First-principles data

GaAl5PAs5 (P3m1); DFT-r2SCAN; energy of formation -0.6 eV per atom
Zr2TaAuN (P4/mmm, no. 123); DFT-r2SCAN; energy of formation -0.9 eV per atom
LaMoN3 (Pmc21, no. 26); DFT-HSE06; energy of formation -0.9 eV per atom
ordered ZrTaSe0.75S0.25 (I4mm, no. 107); vdW-DF3-opt2; energy of formation -0.9 eV per atom
Hf2WPt (Fm-3m); DFT-HSE06 (remark: doubtful: it includes the strain energy of another functional's geometry); energy of formation -0.5 eV per atom
Pt4In7Sn (P-43m, no. 215); PET-OMAD-S (machine-learned potential); energy of formation -0.5 eV per atom
RuPdAs (F-43m); DFT-PBEsol; energy of formation -0.2 eV per atom
Ti4Nb3MoN4 (I4mm, no. 107); DFT-r2SCAN; energy of formation -1.2 eV per atom
SrMg2PtZn (I4mm, no. 107); DFT-r2SCAN; energy of formation -0.5 eV per atom
Na2LiO3 (Cm); DFT-r2SCAN; energy of formation -1.2 eV per atom
Mg2Hg4SeS5 (Cm, no. 8); PET-OMat-S (machine-learned potential); energy of formation -0.5 eV per atom
GaIn4N5 (I-4m2); r2SCAN+rVV10; energy of formation -0.2 eV per atom
ordered In0.5Ga0.5At3 (C2, no. 5); r2SCAN+D3(BJ); energy of formation -0.6 eV per atom
ordered In0.25Al0.25Ga0.5P0.75As0.25 (Pm, no. 6); DFT-PBEsol; energy of formation -0.4 eV per atom
CdHg2BeS4 (Cm, no. 8); DFT-HSE06; energy of formation -0.5 eV per atom
Nb4SiC2P (P-6m2, no. 187); DFT-r2SCAN; energy of formation -0.8 eV per atom
Nb9FeRu2 (C2/m); PET-OMat-S (machine-learned potential); energy of formation -0.1 eV per atom
ordered In0.8Al0.2P0.2Sb0.8 (R3m, no. 160); DFT-HSE06; energy of formation -0.2 eV per atom
ZrGaInAl (Pmmm, no. 47); DFT-r2SCAN; energy of formation -0.4 eV per atom
Rb3Sc3TeSe5 (Cm, no. 8); DFT-PBEsol; energy of formation -1.5 eV per atom
La3Y3Zn3AlSn2 (Imm2, no. 44); MACE-MPA-0 (machine-learned potential); energy of formation -0.5 eV per atom
CoS (F-43m, no. 216); WC; energy of formation -0.4 eV per atom [measured: CoS (α): formation enthalpy -19.8 kcal/mol (298 K)]
Sc3Ti3Ru2Al4 (I4/mmm, no. 139); mBEEF; energy of formation -0.5 eV per atom
ordered Rb0.5K0.5H (R3m, no. 160); MS2; energy of formation -0.3 eV per atom